Computed values

Within DFT-r2SCAN, largely disordered AlY on a ZrO2 substrate, with 2 O/nm² at the interface (remark: a learned potential made the glass) is found to have a work function of the parted electrode of 3.139 eV and a unrelaxed work of separation of 3.897 J/m².
crystalline PtTa on a HfSiO4 substrate, with 4.5 O/nm² at the interface was studied in DFT-r2SCAN (remark: a learned potential made the glass), where its work function of the parted electrode equals 5.498 eV and its unrelaxed work of separation equals 1.585 J/m².